Crystal & Case & Method & Remark & Reaction energy of the ligand uptake step [eV] \\
\hline
α-AlF3(01-12) plus one AlF3 unit & reaction Al* + TMEDA(g) → Al(TMEDA)* (TMEDA = tetramethylethylenediamine) at the added Al atom (originally bonded to 5 F), 1.92 nm² surface cell & RPBE//r2SCAN+rVV10 & not checked against measurements & -1.43 \\
ScF3(100) at its fivefold site & reaction Sc(NMe2)* + F* + Ga(NMe2)3(g) → Sc(NMe2)2* + GaF(NMe2)2(g) at a top Sc atom (originally bonded to 5 F), 1.62 nm² cell & ωB97M-V//r2SCAN+rVV10 & not checked against measurements; a state may be metastable & 0.84 \\
β-phase Si3N4(0001) with surface densities of 6.0 nm⁻² for fluorine and 6.0 nm⁻² for NH & reaction Si* + F* + CH4(g) → Si(CH3)* + HF(g) at a top Si atom (originally bonded to 3 N and 1 F), 1.50 nm² surface cell & r2SCAN+rVV10 & not checked against measurements & 1.79 \\
bare α-Al2O3(0001) & reaction Al* + H(Me2amd)(g) → Al(Me2amd)* + H* (on O) (Me2amd = N,N'-dimethylacetamidinate) at a top Al atom (originally bonded to 3 O), 1.37 nm² cell & RPBE//r2SCAN+rVV10 & not checked against measurements; a state may be metastable & -1.49 \\